Compound, Symmetry, System, Functional, Result
CoIrNiSi6, #156, -, PBEsol, energy of formation -0.53 eV per atom
BeCd2HgTe4, #6, +0.75% (010) biaxial strain, PBE0@PBE, calculated smallest direct gap 1.886 eV
ordered Hg0.5Zn0.5S0.5Se0.5, #160, "+2% strain along the [0001] axis, no transverse cell relaxation", HSE06@PBE, calculated smallest direct gap 1.116 eV
ZrNb2N3, #71, "biaxially strained by +2.4% in the (100) plane, cell otherwise fixed", LDA (VWN), density of states within about 0.2 eV of the Fermi level 0.396 states/eV per atom